Simulation summary

We ran PBEsol on wurtzite AlN with In on 16.7% of the cation sites, with the dopants confined to every second basal plane (stress-free, Al40In8N48 cell) and found that its longitudinal sound speed along c at open circuit is 9.38 km/s.
When the gas-phase dissociation AlH(NHtBu)⁺ → AlH⁺ + NHtBu is calculated with ωB97M-V//ωB97X-D3(BJ) (remark: not checked against measurements), the dissociation energy at 0 K is 4.80 eV.